First-principles data

Ca4Pd2N (I4/mmm) was studied in r2SCAN meta-GGA, where its electronic DOS in a window of about ±0.4 eV centered on the Fermi energy equals 0.424 states/eV per atom. Within mBEEF, Mg4La2AuAg (Amm2) is found to have an electronic DOS in a window of about ±0.4 eV centered on the Fermi energy of 0.628 states/eV per atom. Within r²SCAN+rVV10, Ca2YCu2 (P4/mbm) is found to have an electronic DOS in a window of about ±0.4 eV centered on the Fermi energy of 0.683 states/eV per atom. A phosphorus substitutional on nitrogen in Ca3GaN (Pm-3m) (1/7 substitution) was studied in r²SCAN+D3(BJ) (remark: doubtful: the average over energy may be far from the value at the Fermi level itself, and can even change the other way), where its electronic DOS in a window of about ±0.4 eV centered on the Fermi energy equals 0.638 states/eV per atom. A neutral Ga vacancy in ScV2Ga4 (I4/mmm) (28-atom cell) was studied in DFT (PBEsol), where its electronic DOS in a window of about ±0.4 eV centered on the Fermi energy equals 0.686 states/eV per atom. Cu3Zn (C2/m) was studied in SOGGA11, where its electronic DOS in a window of about ±0.4 eV centered on the Fermi energy equals 0.276 states/eV per atom. Within HISS, ZrWN (P4/nmm) is found to have an electronic DOS in a window of about ±0.4 eV centered on the Fermi energy of 0.633 states/eV per atom. Within HISS, a neutral nitrogen interstitial in Ga3NAsSb (Cm) (supercell of 36 atoms) is found to have an electronic DOS in a window of about ±0.4 eV centered on the Fermi energy of 0.101 states/eV per atom.